First-principles data

Q: What does r2SCAN meta-GGA give for Al1 Ta1 (I4₁/amd, tetragonal)?
A: The calculated band gap is 0.00 eV.
Experimentally, Al1 Ta1 (phase not stated) has a band gap of 0 eV (metallic, no gap).